DFT results

InGaZnO<sub>4</sub> in the amorphous state, Ga atom (bonded to 4 O; 2.73 Å from the defect) at interstitial H (charge -1; as a hydroxyl; nearest metals Zn at 2.4 Å, Ga at 2.5 Å, Ga at 2.7 Å, Zn at 2.9 Å and Zn at 2.9 Å)
functional: r2SCAN
remark: such values missed their lab check; a learned potential made the glass; it may ionize in a larger cell; metals trap two of the electrons, and in HSE06 such forms are almost never as stable as charge +1
quadrupole coupling C_Q of ⁷¹Ga: 16.4 MHz
field-gradient asymmetry η: 0.73